Computed values

At the DFT (PBEsol) level, CoFe [Pm-3m] (in shear on (110) along [1-11], other stresses relaxed) shows a volume change (at 1.4% shear strain) of 0.0 %, a volume change (at 3.5% shear strain) of 0.0 %, a volume change (at 7% shear strain) of 0.0 %, a volume change (at 10.5% shear strain) of 0.1 %, a volume change (at 14% shear strain) of 0.1 % and a volume change (at 16.2% shear strain) of 0.0 %.